Simulation summary

With ωB97M-V/SMD//B3LYP-D4, we obtain for the aqueous cleavage of the B-O bond of B(OH)2-OSi(OH)3 (a cluster model of borosilicate glass) by HF with HCl (3 further explicit waters, etchant at 1 mol/L, its parts already together, an alternative to the lowest path found, associative path) (remark: this method missed its lab check) a maximum Gibbs energy rise from the reactants or any minimum to a later transition state at 25 °C of 38.1 kJ/mol.